DFT results

## Ir<sub>3</sub>Rh, film, in (111) orientation,, approx. thickness 9 Å, Zr instead of the outermost Rh
DFT (LDA) results
work function: 4.94 eV